| formula | symmetry | case | theory | remark | result |
|---|---|---|---|---|---|
| Al₂SnFe₃ | P4/mmm | - | r2SCAN | doubtful: it relaxed to a cell whose proportions differ from the given one's by over 8% | density of states within about 0.2 eV of the Fermi level 0.652 states/eV per atom; spin polarisation near the Fermi level -64.16 %; elastic constant C11 106.9 GPa; elastic constant C12 113.3 GPa; elastic constant C13 59.88 GPa; elastic constant C33 195.0 GPa |
| AlPd₂Y | P6₃/mmc | at 12 GPa | PBEsol | - | density of states within about 0.2 eV of the Fermi level 0.523 states/eV per atom |
| In₃Rh₂ | P3̄m1 | at 16 GPa | r2SCAN | - | computed band gap 0.0 eV |
| AlNiMnW | F4̄3m | +4.5% shear strain between [001] and [110] | HSE06 | - | computed band gap 0.0 eV |
| YGe2NbO8 | I-4m2 | - | PBEsol | - | hole mass (harmonic mean over directions) 2.578 m_e; shear modulus (Hill average) 80.21 GPa; Young's modulus (Hill average) 211.2 GPa; elastic constant C11 337.4 GPa; elastic constant C12 68.32 GPa |
| Al₂In₂NP₃ | Amm2 | - | vdW-DF2 | - | volume 22 Å³ per atom |
| B₅N₃Sb₂ | Imm2 | - | PBEsol+SOC | - | volume 11 Å³ per atom |
| Ga₆PAs₅ | P4̄m2 | - | PBEsol | - | volume 22 Å³ per atom |
| ordered CuAlS₁.₅Te₀.₅ | C2 | +2.25% biaxial strain in the (100) plane | r2SCAN | without LO-TO splitting | top optical phonon 417 cm⁻¹ |
| Al₃Rh₂Ir | Cmmm | - | PET-OMat-S (machine-learned potential) | without LO-TO splitting | top optical phonon 342 cm⁻¹ |
| Ga₂Ni₄ZrLa | P6̄m2 | - | LDA | - | density of states within about 0.2 eV of the Fermi level 0.737 states/eV per atom |
| Zn₂CdBeSe₄ | Pmm2 | - | TASK | - | hole mass (harmonic mean over directions) 0.377 m_e |
| CdZn3S4 | P-43m | - | r2SCAN | without LO-TO splitting | top optical phonon 324 cm⁻¹ |
| InLaN | P4/nmm | - | PBEsol | doubtful | density of states within about 0.2 eV of the Fermi level 0.767 states/eV per atom |
| ZnAgPt₂ | Pmmm | - | PBEsol | - | density of states within about 0.2 eV of the Fermi level 0.347 states/eV per atom; mean Fermi velocity 7.890 10⁵ m/s; shear modulus (Hill average) 48.49 GPa; Young's modulus (Hill average) 134.3 GPa; Drude plasma energy (mean over directions) 6.824 eV; resistivity times mean free path, ρλ (mean over directions) 9.621 10⁻¹⁶ Ω m² |
| CuPdSbO | P4/nmm | on the lattice of PdCuAsO | r2SCAN | without LO-TO splitting | top optical phonon 559 cm⁻¹ |